Task: estimate the DFT-r2SCAN result for Ta<sub>3</sub>Ge(112) in #63.
Answer: WF 4.58 eV

Q: What does DFT-r2SCAN give for SrBeSi(11-24) in #194?
A: The WF is 3.26 eV.

Q: What does DFT-r2SCAN give for the (111) surface of ErNiZnSi2 in P4/nmm (no spin)?
A: The WF is 4.41 eV.

Q: What does r2SCAN+rVV10 give for Sc<sub>2</sub>BiTe(230) in #57?
A: The WF is 3.82 eV.

Task: estimate the r2SCAN+rVV10 result for Pd<sub>2</sub>Pt(110) in #71.
Answer: WF 5.48 eV

Q: What does DFT-r2SCAN give for MoReSi<sub>2</sub>(100) in #4?
A: The WF is 4.60 eV.

Task: estimate the DFT-r2SCAN result for Ta<sub>4</sub>CN(100) in #12.
Answer: WF 4.94 eV

Q: What does DFT-PBEsol give for U<sub>2</sub>Mo<sub>2</sub>C<sub>3</sub>(100) in #12?
A: The WF is 3.95 eV.

Q: What does DFT-r2SCAN give for Cr<sub>2</sub>BeSi<sub>3</sub>(2-1-12) in #151?
A: The WF is 4.52 eV.

Task: estimate the DFT-r2SCAN result for the (0001) surface of Co2Al2Si in P-3m1 (no spin).
Answer: WF 4.41 eV

Q: What does DFT-r2SCAN give for tetragonal dimolybdenum boride(332) in #140?
A: The WF is 4.50 eV.

Task: estimate the DFT-r2SCAN result for Nb<sub>3</sub>C<sub>2</sub>N(10-10) in #194.
Answer: WF 3.69 eV